Computed values

formula & case & functional & Ru-Al bond length (min) [Å] & length of the longest ruthenium–aluminum bond [Å] & shortest Ru–Ru bond [Å] & longest Ru–Ru bond length [Å] & Ru–O(ads) bond length [Å] \\
\hline
clean (110)-oriented RuAl surface & surface Ru atom (bonded to 6 Al and 4 Ru, and to O of the adsorbate; level with the adsorbate-free surface's top heavy atom) beside intact adsorbed phenol, adsorption density 1.00 nm⁻² & r²SCAN+rVV10 & 2.53 & 2.65 & 2.94 & 3.02 & 2.45 \\